| Crystal | Space group | Functional | Remark | ω_max(Γ) [cm^-1] |
|---|---|---|---|---|
| SrAl₂HfO₆ | P-6m2, no. 187 | PET-OMat-S (machine-learned potential) | without LO-TO splitting | 757 |
| Li₂Ga₂Se₃Te | C2, no. 5 | DFT (PBEsol) | without LO-TO splitting | 346 |
| RuPt₂AgIr₄ | R-3m, no. 166 | MACE-MPA-0 (machine-learned potential) | without LO-TO splitting | 164 |
| Ru3PtNi2 | P3m1 | SevenNet-l3i5 (machine-learned potential) | without LO-TO splitting | 316 |
| MgCdSi2As4 | I-4 | r2SCAN meta-GGA | without LO-TO splitting | 390 |
| La₂FeGaC | P4/mmm, no. 123 | PET-OMat-S (machine-learned potential) | without LO-TO splitting | 641 |
| Ta₂Mo₅Co | Pmmm, no. 47 | PET-OMat-S (machine-learned potential) | without LO-TO splitting | 244 |
| Sr₂Te₃ | P-1, no. 2 | optB88-vdW | without LO-TO splitting | 134 |